Mg3TiZn8 intermetallic [P3m1] | r²SCAN | resistivity–mean free path product along the worst axis: 40.6 ×10⁻¹⁶ Ω m²